Simulation summary

When MgGa6SiO12 [R-3] (wavelength: 193, thickness: 1200, diameter: 40, bias: 3, gap: HSE06, bands: semilocal) is calculated with HSE06, with r²SCAN's spin-orbit correction, the calculated photodiode band gap is 4.72 eV.
When K3SrHf2W2O12 [P-4m2] is calculated with r²SCAN+rVV10, the formation enthalpy is -2.9 eV per atom.
We ran r²SCAN on AgGaTeS [Pna21] (temperature: 300) and found that its phonon thermal conductivity κ_ph in the direction where it is highest, from the Boltzmann equation with r2SCAN at 300 K is 1.22 W/(m·K), its lattice contribution to the thermal conductivity at 300 K (directional average, single isotope per element, r2SCAN + BTE) is 1.01 W/(m·K), its 4ph scattering rate Γ_4ph normalised by the total rate for heat-carrying modes at 300 K (BTE with r2SCAN force constants) is 23.7 %, its Λ at κ_cum/κ_L = 0.5 (r2SCAN phonon BTE, 300 K) is 82.1 nm, its phononic thermal conductivity κ_ph parallel to the crystallographic a axis at 300 K from the BTE at the r2SCAN level is 0.85 W/(m·K) and its component of the lattice thermal conductivity tensor along b at 300 K (DFT-r2SCAN, BTE) is 0.93 W/(m·K).
We ran HSE06 on CsNdS2 [P63/mmc] (remark: 4f levels left out) and found that its calculated energy gap is 3.1 eV.